* LuNiSi in Pnma: r2SCAN meta-GGA energy of formation -0.87 eV per atom